crystal & symmetry & case & method & input longitudinal modulus for the AMSET calculation [GPa] \\
\hline
rhombohedral thallium indium diselenide (TlInSe2) & No. 160 & temperature: 300, bands: hse06, carriers: electrons, doping: 19 & strained cells' stresses (r2SCAN+rVV10) & 78 \\
Pb4AsP3 & R-3 & - & strained cells' stresses (r2SCAN+rVV10) & 31 \\
rhombohedral KPbLaSn2Te5 & No. 160 & temperature: 600, bands: hse06, carriers: electrons, doping: 19 & strained cells' stresses (r2SCAN+rVV10) & 59 \\
orthorhombic LiTlPbO4 & No. 74 & - & strained cells' stresses (r2SCAN) & 132 \\